First-principles data

Sr-doped polar orthorhombic ZrO2 (Pca2₁) with Sr on 6.25% of cation sites and charge-compensating vacancies on 3.12% of O sites, (001) layer, 0% biaxial strain, one quasi-random Zr30Sr2O62 structure, lowest polarization-inversion path found with no constraint on the path, 32 formula units / HSE06 on r2SCAN+rVV10 geometries (remark: not checked against measurements) / polarization switching barrier: 35.2 meV per formula unit